Computed values

crystal; symmetry; case; functional; remark; result
RhMn2NiSe8; C2/m; -; rVV10; not the ground state; calculated bandgap 0.0 eV
K3CrO8; I-42m; neutral K vacancy (8-fold site), 24-atom cell; DFT (PBEsol); -; "total spin moment ms of the cell 1 μB; maximum spin magnetic moment on a single atom 0.820 μB"
Al2PtCo; P21; -; DFT (r2SCAN); -; formation energy -0.8 eV atom⁻¹
AlBP2(100) slab; Pmn21; slab thickness = 5.2 Å; HISS; doubtful: it includes the strain energy of another functional's geometry; specific surface energy 1.0 J/m2
Mn2FeSi; I4/mmm; Al substituting for Si, 1 in 8; SOGGA; doubtful; "average DOS within approximately ±0.4 eV of the Fermi level 0.948 states/eV per atom; spin polarisation near the Fermi level 74.64 %; total spin moment ms of the cell 15.07 μB; maximum spin magnetic moment on a single atom 2.401 μB"
AuCaAs; P63mc; -; DFT (r2SCAN); doubtful; formation energy -1.0 eV atom⁻¹
VNi2Al; Fm-3m; -; optB88-vdW; -; average DOS within approximately ±0.4 eV of the Fermi level 1.051 states/eV per atom
Ba2MnO3; C2/c; Rb substituting for Ba (site 2 of 2), 1 in 8; hybrid DFT (HSE06); "not the ground state; doubtful"; calculated largest energy gap near the Fermi level 1.784 eV
YSc5P6; C2/m; (010) surface, 5.6 Å film; vdW-DF; doubtful: it includes the strain energy of another functional's geometry; specific surface energy 1.7 J/m2
nickel disilicide (NiSi2); Fm-3m; scandium dopant on a nickel site (Sc_Ni), 1-in-8 replacement; rMS-RPBEl; -; substitutional energy 2.6 eV
LiLaPtSn; F-43m; Au substituting for Pt, 1 in 8; rev-vdW-DF2; doubtful: it includes the strain energy of another functional's geometry; substitutional energy 1.0 eV
GaMnTiC; P63mc; -; MACE-MPA-0 (machine-learned potential); -; formation energy -0.5 eV atom⁻¹